Sc$_{2}$Cu$_{2}$Al$_{2}$InSn in Cmmm, orthorhombic was studied in MACE-MPA-0 (machine-learned potential), where its enthalpy of mixing ΔH$_{mix}$ from the Pmmm end members ScCuAlSn and ScCuAlIn equals -1.207 meV per atom.